Calculated properties

compound, space group, case, functional, result
alpha-Al₂O₃, R3̄c, Hf-on-Al substitution adjacent to a Zr-on-Al substitution (Hf_Al–Zr_Al), DFT-HSE06, pair binding energy (energy cost of separating the pair) for Fermi level at the valence band maximum -0.34 eV; pair binding energy (energy cost of separating the pair) for Fermi level in the middle of the gap -0.34 eV; pair binding energy (energy cost of separating the pair) for neutral defects 1.63 eV
BCaGaO₄, Ccc2, "(110) facet, top layer Ca, then O and B, from the bulk band edges", DFT-r2SCAN, ionization potential 5.95 eV
oP10-B₄Fe, -, "(010) facet, top layer half a layer of Fe, then B", DFT-r2SCAN, isotropic surface stress f (tensile positive) 9.5 N/m
stannite Ag₂CdGeSe₄, -, Ag vacancy (V_Ag), r2SCAN+rVV10 with HSE06 band edges, charge-state transition level (-/0) referenced to the VBM 0.05 eV; charge-state transition level (-/0) under the CBM 0.82 eV
AgCdCuSiTe₄, I4̄, "(101) facet, top layer half a layer of Cd, then Te, from the bulk band edges", r2SCAN+rVV10, E_vac − E_CBM 4.36 eV
GaO, P41212, self-trapped hole, DFT-r2SCAN, energy gain of the trapped state over the delocalized state 0.51 eV; height of the level above the top of the valence band 1.43 eV; structural distortion energy ΔE_dist 0.92 eV; barrier height for site-to-site hopping 0.20 eV
LuNi4Cd, F-43m, "(110) surface, ending in half a plane of Ni over LuNi2Cd", DFT-r2SCAN, isotropic surface stress f (tensile positive) 1.7 N/m
C14 Laves phase Re₂Sc, -, "(101̄1) facet, top layer half a layer of Re, then ScRe", DFT-r2SCAN, "shift of the outer Re atoms toward the vacuum, relative to the slab midplane -0.18 Å"
YbHgSn, P63mc, "(11-20) surface, ending in YbHgSn over YbHgSn", DFT-r2SCAN, work function φ 3.94 eV
6H-perovskite Ba₃O₉Ru₂Y, -, -, DFT-r2SCAN, E_f -2.52 eV per atom
AgNbO₈P₂, C2/m, electron trapped by its own lattice distortion, DFT-r2SCAN, energy gain of the trapped state over the delocalized state 0.43 eV; energy level below the conduction band minimum 1.26 eV; structural distortion energy ΔE_dist 0.83 eV; barrier height for site-to-site hopping 0.22 eV
SrRuTaO6, P312, "(11-22) surface, ending in O over SrRuTaO4, from the bulk band edges", DFT-r2SCAN, E_vac − E_CBM 4.86 eV
Ag₁₀S₁₁Si₃, P1̄, H interstitial (Hᵢ), r2SCAN with HSE06 band edges, charge-state transition level (-/+) referenced to the VBM 1.23 eV; charge-state transition level (-/+) under the CBM 0.78 eV
HKNa₂O₂, I4mm, "C-on-O substitution (C_O), 2a site (0, 0, 0.36), most favorable growth conditions for the defect", r2SCAN with HSE06 band edges, defect formation enthalpy with the Fermi energy at midgap 3.41 eV
Ge₂IrRhSr₂, Ibam, -, r2SCAN+rVV10, E_exf per unit area 53.6 meV/Å^2; exfoliation energy 154 meV atom⁻¹; monolayer DOS at E_F 0.82 per eV per atom; monolayer WF 2.75 eV; single-layer total magnetization 0.92 μB per formula unit
γ-Ca2SiO4, Pnma, "Cl on O's site, site 8d at 0.16 0.56 0.3", r2SCAN with HSE06 band edges, free-to-bound emission linewidth at 300 K (hole capture in charge state -1) 0.79 eV